Computed values

1. a single Ti adatom at a B step (with a triangular microfacet) of Au(111): transition-state theory on r2SCAN+rVV10 (remark: this method missed its lab check on barriers; a lower site may have been missed; the adatom is metastable, as it's lower once it enters or rearranges the surface) step-down hop rate per path at 25 °C 8500 s⁻¹, step-down hop rate per path at 100 °C 430000 s⁻¹, step-down hop rate per path at 250 °C 3.7e+07 s⁻¹, step-down hop rate per path at 400 °C 4.4e+08 s⁻¹
2. single aluminum adatom at the B-type step edge, with its triangular microfacet, on ruthenium (0001): transition-state theory on PBEsol (remark: the same calculation in r2SCAN+rVV10 missed its lab check on barriers) step-down hop rate per path at 25 °C 49 s⁻¹, step-down hop rate per path at 100 °C 7600 s⁻¹, step-down hop rate per path at 250 °C 2.4e+06 s⁻¹, step-down hop rate per path at 400 °C 5.8e+07 s⁻¹